Calculated properties

RPBE gives diffusion of the Al self-interstitial along the Σ9 (221)[1-10] symmetric tilt grain boundary in CsCl-type RuAl (remark: not checked against measurements; the defect's lowest form includes an antisite, and might come apart) a defect segregation energy with respect to bulk RuAl (negative = bound) of -4.78 eV.